gas-phase dissociation Al(vinyl)Cl2 → Al(vinyl)Cl + Cl by B2GP-PLYP-D3(BJ)//ωB97X-D3(BJ) (remark: not checked against measurements) → bond dissociation energy at 0 K 5.07 eV
gas-phase dissociation Hf(MeCp)2Me → Hf(MeCp)2 + CH3 by B2GP-PLYP-D3(BJ)//ωB97X-D3(BJ) (remark: not checked against measurements; a ground state's spin is unsure) → bond dissociation energy at 0 K 3.28 eV
BCl$_{3}$ + NH$_{3}$ dissociation channel of the isolated BCl$_{3}$(NH$_{3}$) molecule by r²SCAN-D4//ωB97X-D3(BJ) (remark: not checked against measurements) → bond dissociation energy at 0 K 0.96 eV
gas-phase dissociation RuMeF → RuMe + F by ωB97M-V//ωB97X-D3(BJ) (remark: not checked against measurements) → bond dissociation energy at 0 K 4.54 eV
Cl atom loss from gaseous SiH$_{2}$Cl$_{2}$ to form SiH$_{2}$Cl by PBE0-D3(BJ)//ωB97X-D3(BJ) (remark: not checked against measurements) → bond dissociation energy at 0 K 4.61 eV
the gas-phase dissociation LuH3 → LuH2 + H by PBE0-D3(BJ)//ωB97X-D3(BJ) (remark: not checked against measurements) → bond dissociation energy at 0 K 2.89 eV
gas-phase dissociation SnMe2(iPr) → SnMe(iPr) + CH3 by B2GP-PLYP-D3(BJ)//ωB97X-D3(BJ) (remark: not checked against measurements) → bond dissociation energy at 0 K 1.64 eV
the gas-phase dissociation CClBrI2 → CBrI2 + Cl by B2GP-PLYP-D3(BJ)//ωB97X-D3(BJ) (remark: not checked against measurements) → bond dissociation energy at 0 K 2.80 eV
the gas-phase dissociation Sn(OMe)4 → Sn(OMe)3 + OCH3 by ωB97M-V//ωB97X-D3(BJ) (remark: not checked against measurements) → bond dissociation energy at 0 K 3.04 eV
F atom loss from gaseous BFCl to form BCl by r²SCAN-D4//ωB97X-D3(BJ) (remark: not checked against measurements) → bond dissociation energy at 0 K 5.77 eV
the gas-phase dissociation Si(OMe)2 → Si(OMe) + OCH3 by ωB97M-V//ωB97X-D3(BJ) (remark: not checked against measurements) → bond dissociation energy at 0 K 4.81 eV
the gas-phase dissociation EtCOMe → CH3CH2C(O)CH2 + H, parent molecule: 2-butanone by ωB97M-V//ωB97X-D3(BJ) (remark: not checked against measurements) → bond dissociation energy at 0 K 4.07 eV
Br atom loss from gaseous GeBr$_{3}$ to form GeBr$_{2}$ by ωB97M-V//ωB97X-D3(BJ) (remark: not checked against measurements) → bond dissociation energy at 0 K 1.38 eV
Cl atom loss from gaseous WCl$_{2}$(OH) to form WCl(OH) by PBE0-D3(BJ)//ωB97X-D3(BJ) (remark: not checked against measurements; a ground state's spin is unsure) → bond dissociation energy at 0 K 4.52 eV
gas-phase dissociation TiMeCl2 → TiCl2 + CH3 by ωB97M-V//ωB97X-D3(BJ) (remark: not checked against measurements) → bond dissociation energy at 0 K 2.47 eV
the gas-phase dissociation Zn(CF3)2 → Zn(CF3) + CF3 by PBE0-D3(BJ)//ωB97X-D3(BJ) (remark: not checked against measurements) → bond dissociation energy at 0 K 2.85 eV